DFT results

In experiments on undoped AgAlTe2 (chalcopyrite, I-42d), the band gap is 2.27 eV (300 K). We ran HSE06 on Ir substituting for Ag in AgAlTe2 (space group I-42d) (1 in 10) and found that its computed largest gap near E$_F$ is 1.154 eV and its computed HOMO-LUMO gap is 1.154 eV.
Experimentally, undoped CdSe (zincblende, F-43m) has a band gap of 1.7 eV (300 K). When Bi replacing Cd in zinc blende cadmium(II) selenide (on 1 of 16 sublattice sites) is calculated with PBEsol, the computed largest gap near E$_F$ is 0.869 eV and the computed HOMO-LUMO gap is 0.000 eV.
We ran HSE06 on S substituting for O in CaZrTeO6 (space group P312) (1 in 18) and found that its computed largest gap near E$_F$ is 3.277 eV and its computed HOMO-LUMO gap is 3.277 eV.
When a neutral Se-on-S antisite (site 1 of 5) in Mo4S5Se3 (space group P3m1) (36-atom cell) is calculated with HSE06+D3(BJ), the computed largest gap near E$_F$ is 0.581 eV and the computed HOMO-LUMO gap is 0.581 eV.